First-principles data

1. a-InGaZnO₄ cooled at a rate of 3 × 10¹² K/s, O atom (bonded to 2 In, 1 Ga and 1 Zn; 3.05 Å from the defect) at an O vacancy holding two H (charge +2; as one H on metal and a hydroxyl; the missing O was bonded to 3 In and 1 Zn; nearest metals In at 2.1 Å, In at 2.1 Å, In at 2.6 Å, Zn at 2.7 Å and Ga at 3.2 Å): HSE06 on r2SCAN geometries (remark: such values missed their lab check; a learned potential made the glass; the sign means little, as η is near 1) quadrupole coupling C_Q of ¹⁷O 2.01 MHz